{"compound": "H–Si(110) (every top-layer Si singly H-terminated)", "system": "SnCl4 adsorbed, A = 1.25 nm² per cell", "method": "HSE06-D3(BJ)//r2SCAN+rVV10", "remark": "not checked against measurements", "adsorption energy for molecular (undissociated) adsorption, negative if favourable [eV]": -0.49}